Calculations on Rh4Ga21 in Cmce with DFT-r2SCAN yield a closest Rh–Ga contact distance of 2.40 Å and a Ga–Ga nearest-neighbor distance of 2.58 Å.
Calculations on Sr6ZnOs2O12 in C2/m with DFT-r2SCAN yield a closest Os–O contact distance of 1.90 Å, a closest Zn–O contact distance of 2.06 Å and a closest Sr–O contact distance of 2.38 Å.
With DFT-r2SCAN, we obtain for La5Ir2Pt2 in Cmce an Ir–Ir nearest-neighbor distance of 2.90 Å, a closest La–Ir contact distance of 3.01 Å and a closest La–Pt contact distance of 3.06 Å.
With DFT-r2SCAN, we obtain for W2Mo13 in P-1 a Mo–Mo nearest-neighbor distance of 2.72 Å and a closest W–Mo contact distance of 2.73 Å.
Calculations on CaRh2In2 in P4/mbm with DFT-r2SCAN yield a closest Rh–In contact distance of 2.73 Å and a closest Ca–In contact distance of 3.08 Å.
Calculations on FrRb4I5 in R-3m with r2SCAN+rVV10 yield a closest Rb–I contact distance of 3.66 Å and a closest Fr–I contact distance of 3.88 Å.
With r2SCAN+rVV10, we obtain for Rb2LiHgBr5 in Cmc21 a closest Li–Br contact distance of 2.44 Å, a closest Hg–Br contact distance of 2.64 Å and a closest Rb–Br contact distance of 3.32 Å.
Calculations on LaMgSi in Pnma with DFT-r2SCAN yield a closest Mg–Si contact distance of 2.75 Å and a closest La–Si contact distance of 3.17 Å.
Calculations on BiCu2Te2 in P63/mmc with r2SCAN+rVV10 yield a closest Cu–Te contact distance of 2.62 Å and a closest Bi–Cu contact distance of 2.83 Å.
With DFT-r2SCAN, we obtain for InGa4Bi in P6/mmm a Ga–Ga nearest-neighbor distance of 2.50 Å, a closest In–Ga contact distance of 3.26 Å and a closest Ga–Bi contact distance of 3.31 Å.
With DFT-r2SCAN, we obtain for Nb2Pd9In in P4/mmm a closest Nb–Pd contact distance of 2.71 Å, a Pd–Pd nearest-neighbor distance of 2.76 Å and a closest Pd–In contact distance of 2.79 Å.
Calculations on olivine MnFeSiO4 with r2SCAN+U yield a closest Si–O contact distance of 1.62 Å, a closest Fe–O contact distance of 2.08 Å and a closest Mn–O contact distance of 2.16 Å.
Calculations on AgScUSe4 in Imma with r2SCAN+rVV10 yield a closest Ag–Se contact distance of 2.63 Å, a closest Sc–Se contact distance of 2.71 Å and a closest U–Se contact distance of 2.82 Å.
With DFT-r2SCAN, we obtain for Ba2Ga2Ge2As in C2/m a Ge–Ge nearest-neighbor distance of 2.50 Å, a closest Ga–Ge contact distance of 2.56 Å, a closest Ga–As contact distance of 2.70 Å and a closest Ba–Ga contact distance of 3.28 Å.
With DFT-r2SCAN, we obtain for Sc2Pd3Si2 in Pbam a closest Pd–Si contact distance of 2.44 Å and a closest Sc–Si contact distance of 2.82 Å.
With DFT-r2SCAN, we obtain for TiNi5Pt6 in Cmmm a closest Ni–Pt contact distance of 2.61 Å and a closest Ti–Pt contact distance of 2.63 Å.
Calculations on BiInAl2Se6 in C2/c with r2SCAN+rVV10 yield a closest Al–Se contact distance of 2.38 Å, a closest In–Se contact distance of 2.68 Å and a closest Bi–Se contact distance of 2.84 Å.
With DFT-r2SCAN, we obtain for Rb3TaO4 in Pnma a closest Ta–O contact distance of 1.85 Å and a closest Rb–O contact distance of 2.76 Å.
Calculations on La8SiTe4S3 in R-3m with r2SCAN+rVV10 yield a closest La–S contact distance of 2.96 Å, a closest La–Si contact distance of 2.97 Å and a closest La–Te contact distance of 3.26 Å.
With r2SCAN+rVV10, we obtain for BaTeCl6 in C2/m a closest Te–Cl contact distance of 2.54 Å and a closest Ba–Cl contact distance of 3.37 Å.
Calculations on KPuTeSe in R3m with r2SCAN+rVV10 yield a closest Pu–Se contact distance of 2.96 Å, a closest Pu–Te contact distance of 3.14 Å and a closest K–Se contact distance of 3.35 Å.
With r2SCAN+rVV10, we obtain for MoTe2 in Pmn21 a closest Mo–Te contact distance of 2.70 Å.
With r2SCAN+rVV10, we obtain for La4Sb2AsSe in P2/m a closest La–As contact distance of 3.09 Å, a closest La–Se contact distance of 3.13 Å and a closest La–Sb contact distance of 3.20 Å.
With DFT-r2SCAN, we obtain for Cs2KIrO6 in Fm-3m a closest Ir–O contact distance of 1.84 Å, a closest K–O contact distance of 2.65 Å and a closest Cs–O contact distance of 3.20 Å.
With DFT-r2SCAN, we obtain for CaPt4P2 in P42/mnm a closest Pt–P contact distance of 2.40 Å and a closest Ca–P contact distance of 2.99 Å.
With DFT-r2SCAN, we obtain for MgHfMoO6 in P42nm a closest Mo–O contact distance of 1.90 Å, a closest Hf–O contact distance of 2.06 Å and a closest Mg–O contact distance of 2.08 Å.
Calculations on PbZnIn2O6 in R3 with DFT-r2SCAN yield a closest Zn–O contact distance of 2.04 Å, a closest In–O contact distance of 2.13 Å and a closest Pb–O contact distance of 2.13 Å.
With DFT-r2SCAN, we obtain for ScPd5Zn2 in I4/mmm a closest Pd–Zn contact distance of 2.59 Å, a Pd–Pd nearest-neighbor distance of 2.83 Å and a closest Sc–Pd contact distance of 2.83 Å.
Calculations on Ti5RhSb2 in I4/mcm with DFT-r2SCAN yield a Rh–Rh nearest-neighbor distance of 2.62 Å, a Ti–Ti nearest-neighbor distance of 2.62 Å, a closest Ti–Rh contact distance of 2.67 Å and a closest Ti–Sb contact distance of 2.74 Å.
Calculations on PbZr(BO3)2 in R-3c with DFT-r2SCAN yield a closest B–O contact distance of 1.37 Å, a closest Zr–O contact distance of 2.09 Å and a closest Pb–O contact distance of 2.61 Å.
With DFT-r2SCAN, we obtain for MnCu14Al in Amm2 a Cu–Cu nearest-neighbor distance of 2.52 Å, a closest Cu–Al contact distance of 2.53 Å and a closest Mn–Cu contact distance of 2.55 Å.
With DFT-r2SCAN, we obtain for Rh5Ir6Zn in Immm a closest Rh–Ir contact distance of 2.68 Å, a Rh–Rh nearest-neighbor distance of 2.69 Å and a closest Rh–Zn contact distance of 2.70 Å.